With ωB97X-D3(BJ), we obtain for gaseous ReO3Cl⁺ (doublet, cation of: chlorotrioxorhenium) a Hirshfeld charge of the rhenium atom of 1.04 e, a least positive Hirshfeld partial charge among the oxygen atoms of -0.10 e, a most positive oxygen Hirshfeld atomic charge of 0.02 e, a Hirshfeld charge of the chlorine atom of 0.14 e, an integrated spin density on the Re atom (Hirshfeld partitioning) of -0.07 and a least positive Hirshfeld spin population of any oxygen atom of 0.10.
With ωB97X-D3(BJ), we obtain for gaseous ReMe4 (name: tetramethylrhenium) a Hirshfeld charge of the rhenium atom of 0.46 e, a Hirshfeld fragment charge per coordinated methyl group of -0.11 e, an integrated spin density on the Re atom (Hirshfeld partitioning) of 0.85 and a Hirshfeld spin on each CH₃ ligand of 0.04.
With ωB97X-D3(BJ), we obtain for gaseous ReOF4⁻ (singlet, anion of: tetrafluorooxorhenium) a Hirshfeld charge of the rhenium atom of 0.58 e, a Hirshfeld charge of the oxygen atom of -0.32 e and a charge on each fluorine atom by Hirshfeld partitioning of -0.32 e.
With ωB97X-D3(BJ), we obtain for gaseous ReI4 (name: rhenium tetraiodide) a Hirshfeld charge of the rhenium atom of 0.17 e, a charge on each iodine atom by Hirshfeld partitioning of -0.04 e, an integrated spin density on the Re atom (Hirshfeld partitioning) of 2.20 and a Hirshfeld spin population on each I atom of 0.20.